[HISS] MgMn₂O₈, two-dimensional structure: calculated widest gap near the Fermi level = 3.526 eV, calculated gap between filled and empty levels = 3.526 eV
[PBEsol+DMFT] HfRhGe (P-62m, no. 189): largest lasting moment of a d shell in the paramagnet = 0.088 μB, largest instantaneous moment of a d shell = 1.224 μB, mass enhancement of the quasiparticles = 1.062
[r2SCAN] Ag₂CuSbSe₄(100) surface (I-42m, no. 121), 11.5 Å thick film: surface energy = 0.47 J/m²
[HSEsol] Sc₄AgZn₅(110) surface (P4/mmm, no. 123), 9.3 Å thick film: work function = 3.92 eV
[r2SCAN] CoAu₈(100) surface (I4/mmm, no. 139), 8.7 Å thick film (remark: not the ground state; doubtful: the cells may be in different spin or electronic states, so their differences needn't come from the stated change): density of states within about 0.2 eV of the Fermi level = 0.332 states/eV per atom, spin polarisation near the Fermi level = -9.81 %, largest spin moment on one atom = 2.084 μB
[HISS] Cs₂SbOF₅(100) surface (I4mm, no. 107), 9.5 Å thick film: calculated band gap = 5.96 eV
[BLYP] MoCo2Pt (I-4m2), (100) surface, 3.7 Å film: work function = 4.08 eV
[AM05] Rh₂Pt₃(101) surface (I4/mmm, no. 139), 8.1 Å thick film (remark: doubtful: it includes the strain energy of another functional's geometry): surface energy = 2.60 J/m²